ωB97M-V//ωB97X-D3(BJ) predicts that the gas-phase dissociation Y(NMe2)3⁻ → Y(NMe2)2 + NMe2⁻ (remark: not checked against measurements) has a dissociation energy at 0 K of 3.44 eV.